{"compound": "Nb3Cr", "space_group": "Fm-3m", "system": "(110) surface, 9.0 Å film", "method": "LDA", "remark": "doubtful: it includes the strain energy of another functional's geometry", "surface energy [J/m2]": 2.51}
{"compound": "Hf2ZrCo3 intermetallic", "space_group": "P4/mmm", "system": "(110) surface, 8.8 Å thick", "method": "r²SCAN", "remark": "doubtful", "electron work function [eV]": 4.02}